Simulation summary

ZrO2:(Gd,Ta) in the polar Pca2₁ phase, on 3.12% and 3.12% of cation sites respectively, stress-free, one Zr30GdTaO64 SQS, most favourable unconstrained ferroelectric reversal path identified in a cell of 32 f.u. by DFT (LDA) (remark: not checked against measurements) => ferroelectric switching energy barrier 27.7 meV per formula unit
WSi2–N–WSi2 sandwich with C11b-structure (110) leads and 7.1 interlayer atoms per nm², from bottom to top, no twist between close-packed directions by PBEsol + SOC + Landauer transport (remark: the same calculation in r2SCAN missed its lab check on sharp joins of pure metals; an idealized interface; sensitive to the cell, as the crystal has few channels; a lower structure may exist) => RA 11.4 fΩ m², mean reflection coefficient for electrons 60.1 %, Landauer–Büttiker conductance per unit area 0.05286 ×10¹⁵ S/m²
rutile TiO2 with 1 Al for Ti and 1 F for O in 8 formula units, lowest arrangement found, (110) film at +2% biaxial strain, space group P1 by r2SCAN+rVV10 (remark: not checked against measurements) => ECN of Ti 5.5, maximum Ti displacement from the ideal position 0.21 Å, maximum O displacement from the ideal position 0.09 Å, maximum F displacement from the ideal position 0.11 Å
displacement of H2O from neutral [CoCl2(H2O)4] by Cl⁻ in water to give the [CoCl3(H2O)3]⁻ anion by ωB97M-V/C-PCM//B3LYP-D4 with no outer waters (remark: the same calculation in ωB97M-V/SMD missed its lab check) => base-10 logarithm of the binding constant K at 25 °C 2.2
amorphous 1:3:2 indium-gallium-zinc oxide, Ga atom (with a share of the trapped electrons; neighbours O at 1.90, 1.91 and 1.95 Å; nearest metal Zn at 2.36 Å; 3.81 Å from the defect) at an O vacancy holding one H (charge -1; as H on metal; the missing O was bonded to 2 In, 1 Ga and 1 Zn; nearest metals Ga at 1.8 Å, In at 1.9 Å, Zn at 2.6 Å, In at 3.0 Å and Ga at 3.6 Å) by LAK on r2SCAN geometries (remark: such values missed their lab check; a learned potential made the glass; it may ionize in a larger cell; metals trap two of the electrons, and in HSE06 such forms are almost never as stable as charge +1) => ⁷¹Ga quadrupolar coupling constant C_Q -23.5 MHz, EFG tensor asymmetry 0.81
titanium silicide TiSi (space group Pnma, no. 62), diffusion of interstitial B by PBEsol on rescaled r2SCAN geometries (remark: not checked against measurements) => 3D migration energy barrier E_m without zero-point correction 2.11 eV, E_m for 3D diffusion (incl. r2SCAN ZPE) 2.09 eV
(0001) surface of fluorinated α-Al2O3, 15.3 F atoms/nm², reaction Al(C2H5)2* + F* + C2H6(g) → Al(C2H5)3* + HF(g) at a top Al atom (originally bonded to 3 O and 3 F), simulation cell with a 1.37 nm² cross-section parallel to the surface by HSE06-D3(BJ)//r2SCAN+rVV10 (remark: not checked against measurements) => reaction energy of the ligand's uptake 3.11 eV
an adlayer of PF3 on Si-terminated NiSi2(111), 1.15 nm² cell by harmonic free energies on optB88-vdW//rev-vdW-DF2 (remark: not checked against measurements; rough, and ignores reactions) => equilibrium surface density of the adlayer, 200 °C, 10 Pa PF3 0.0 per nm², equilibrium surface density of the adlayer, 300 °C, 10 Pa PF3 0.0 per nm², equilibrium surface density of the adlayer, 400 °C, 10 Pa PF3 0.0 per nm²
diamond cubic Si (space group Fd-3m, no. 227), N–Sb defect pair (N_i–Sb_Si), charge +1, spin 1/2, about Cs symmetry, nucleus: Si with 3 Si at 2.34 to 2.36 Å and 1 Sb at 2.66 Å, 5.89 Å from the atom with the most spin by r2SCAN on HSE06 geometries (remark: sensitive to the k-mesh; the isotropic part lacks core polarization) => ²⁹Si isotropic hyperfine coupling constant -86.1 MHz, silicon-29 dipolar hyperfine coupling constant (A∥ − A_iso)/2 -13.3 MHz
free pair of neutral fluorine and tungsten atoms, most stable electronic state found, E = 0 for the dissociated atoms by scalar-relativistic MP2 (remark: not checked against measurements; lacks spin-orbit coupling, which matters here) => energy relative to the separated atoms at R = 1.4 Å 1.344 eV, energy relative to the separated atoms at R = 1.5 Å -1.919 eV, energy relative to the separated atoms at R = 1.6 Å -3.698 eV
the aqueous cleavage of the Ge-O bond of Ge(OH)3-OSi(OH)3 (a cluster model of SiGe's oxide) by OH⁻, 3 further explicit waters, etchant at 1 mol/L, associative path by ωB97M-V/SMD//B3LYP-D4 (remark: this method missed its lab check; the change with temperature is unreliable) => Gibbs free energy barrier at 80 °C (largest rise from the reactants or any preceding minimum) 32.1 kJ mol⁻¹, lg(k/s⁻¹) per bond from Eyring theory at 80 °C and c(etchant) = 1 mol/L 8.1
gaseous LuF2, name: lutetium difluoride by ωB97M-V//ωB97X-D3(BJ) (remark: not checked against measurements) => vertical IE 7.02 eV, adiabatic IE 6.94 eV, E(neutral) − E(anion) with both at the neutral equilibrium geometry 1.40 eV, AEA 1.46 eV, VDE (anion) 1.50 eV